An O self-interstitial in monoclinic hafnium(IV) oxide [P2_1/c, monoclinic] (charge -1, spin 1/2, about C1 symmetry, nucleus: Hf with 7 O at 2.05 to 2.25 Å, 3.17 Å from the atom with the most spin) was studied in r2SCAN on HSE06 geometries (remark: this charge is never the stable one; the isotropic part lacks core polarization), where its isotropic ¹⁷⁷Hf hyperfine coupling a equals -11.0 MHz and its axial ¹⁷⁷Hf hyperfine coupling b (A∥ = a + 2b) equals -0.38 MHz.